Simulation summary

* the gas-phase dissociative electron attachment e⁻ + IrO2F2 → IrOF2 + O⁻: ωB97M-V//ωB97X-D3(BJ) (remark: not checked against measurements; unsure, as CCSD(T) disagrees) 0 K thermochemical threshold energy 1.42 eV